Compound & Case & Method & Quadrupole coupling eQVzz/h of ⁴³Ca [MHz] & Net spin on the atom (in its Voronoi cell) [electrons] \\
\hline
alpha-Al$_2$O$_3$ & Ca-Ca pair (CaAl–CaAl), charge -1, spin 1/2, about C1 symmetry, nucleus: Ca with 6 O at 2.05 to 2.40 Å, part of the defect, 2.22 Å from the atom with the most spin & r2SCAN on HSE06 geometries & -5.43 & -0.004 \\